DFT results

Within r²SCAN, LiSb3O4Br2 (Amm2) is found to have an E_form of -1.42 eV per atom.
intermetallic CrPt₇ (No. 139) (+3% uniaxial strain along [001], other dimensions held) was studied in r²SCAN (remark: doubtful), where its magnetic moment equals 0.42 μ_B/atom.
Within BLYP, Fe2S3 (P-31c) is found to have a density of electronic states g(E) within roughly 0.4 eV on either side of the Fermi level of 0.885 states/eV per atom and a spin polarisation in the vicinity of the Fermi level of -39.35 %.
Within PBEsol, Ba₂MnSO₆ (No. 123) (remark: not the ground state) is found to have a volume per atom of 12.0 A^3/atom.